At the r²SCAN+rVV10 level, Mo(CO)6 adsorbed on a full inhibitor layer of trimethoxy(phenyl)silane (bound by SiPh(OMe)3 + H* → SiC8H11O2* + CH4O; 1.8 per nm²), less one molecule per cell, on amorphous Al2O3 surface bearing 7.2 OH groups per nm² (1.11 nm² surface unit cell) (remark: one patch of a glass that a learned potential made; the slab has a lower form) shows a shortest distance from the molecule's O to the surface's Al of 2.32 Å, a height of the precursor Mo atom above the topmost heavy atom of the undisturbed layer of 0.4 Å and a Bader net charge of the adsorbate of -0.04 e.